Calculated properties

[r²SCAN+U] Ti4O5 (I4/m): second-order elastic constant C11 = 354 GPa, second-order elastic constant C12 = 86.3 GPa, second-order elastic constant C13 = 79.0 GPa, second-order elastic constant C33 = 429 GPa, second-order elastic constant C44 = 63.5 GPa, second-order elastic constant C66 = 121 GPa
[r²SCAN+rVV10] C6H9ClCuN2O4 (P-1): energy above hull (E_hull) = 181 meV per atom, E_coh = 4.59 eV/atom, ρ_calc = 2.11 g/cm^3
[r²SCAN] Cr3CoAs4 (P2/m): ρλ product along the least favorable axis = 23.0 ×10⁻¹⁶ Ω m², spin polarization of the current = 4 %
[r²SCAN] CaCoSi3 (Cmmm): real part of the dielectric constant at a wavelength of 633 nm = 2.8, imaginary part of the dielectric constant at a wavelength of 633 nm = 8.7
[r²SCAN] Pd8Cu2Ga (C2/m): density of states at the Fermi level = 0.85 per eV per atom
[r²SCAN+rVV10] K3ClF2 (Immm): number of 3p electrons per potassium atom in filled states = 6.0, mean energy of the filled potassium 3p states measured from the valence band edge = -10.42 eV, number of 3p electrons per chlorine atom in filled states = 5.8, mean energy of the filled chlorine 3p states measured from the valence band edge = -0.49 eV, number of 2p electrons per fluorine atom in filled states = 5.9, mean energy of the filled fluorine 2p states measured from the valence band edge = -0.80 eV
[r²SCAN+rVV10] (ClF2)(BF4) (P2_1/c): m_e*[010] = 5.3 m_0, electron effective mass at 6° from the a axis = 9.3 m_0, electron mass 6° off the ab-plane normal = 36 m_0
[r²SCAN] MnAg3Au12 (P4/mmm): net magnetic moment μ = 0.00 μB/atom
[r²SCAN+rVV10] RbCdSbI6 (P312): shortest Cd–I bond length = 2.99 angstrom, shortest Sb–I bond length = 3.03 angstrom, shortest Rb–I bond length = 3.57 angstrom
[r²SCAN+U] CsBaFe3F12 (C2/c): net magnetic moment μ = 0.00 μB/atom
[r²SCAN] ordered PbZr0.75Ti0.25O3 (I4mm): electric field gradient (EFG) V_zz at lead nuclei = -9.80 ×10²¹ V/m², electric field gradient asymmetry η at the lead nucleus = 0.55, electric field gradient (EFG) V_zz at titanium nuclei = -0.30 ×10²¹ V/m², electric field gradient asymmetry η at the titanium nucleus = 0.00, absolute value of eQV_zz/h at the titanium nucleus = 1.79 MHz, highest nuclear quadrupole resonance frequency of titanium = 0.383 MHz
[r²SCAN] LiRh2Be2 (P4/mbm): L* value = 74, redness (a*) = 3, b* (CIELAB color) = -1, CIE 1976 a,b chroma = 3
[r²SCAN+rVV10] C5H8O5 (C2): electron effective mass = 9.60 m_0
[r²SCAN] Ca3AgO4 (Cmmm): electron density-of-states effective mass = 3.4 m_0, conduction-band effective DOS at 300 K = 1.6e+20 per cm³, ΔE to next CB (same spin) = 3.43 eV, hole eff. mass = 2.9 m_0, m_h* (DOS) = 9.1 m_0, effective density of states in the valence band at 300 K = 6.9e+20 per cm³
[r²SCAN+U+rVV10] C4H6Mn2O6 (P2_1/c): number of 2p electrons per oxygen atom in filled states = 4.9, mean energy of the filled oxygen 2p states measured from the valence band edge = -4.49 eV
[r²SCAN] SrNi2S3 (P4_12_12): electron density-of-states effective mass = 5.4 m_0, conduction-band effective DOS at 300 K = 3.1e+20 per cm³, gap to the next-higher conduction band = 0.00 eV, hole eff. mass = 1.8 m_0, m_h* (DOS) = 1.8 m_0, effective density of states in the valence band at 300 K = 5.9e+19 per cm³